First-principles data

Compound & Symmetry & Case & Theory & Net spin moment of the cell [μB] & Largest spin moment on one atom [μB] \\
\hline
WPbO₄ & P2₁3, No. 198 & Bi substituting for W (Bi_W), 1/4 substitution & DFT-r2SCAN & 0.999 & 0.250 \\